r2SCAN meta-GGA predicts that NaZn2GaTe4 (sodium zinc gallium telluride) (I-42m, tetragonal) has an electronic contribution to the dielectric constant from r2SCAN of 7.19.

HSEsol predicts that luzonite-type In0.25Ga0.75As has a magnetic moment of 0.00 μB/atom.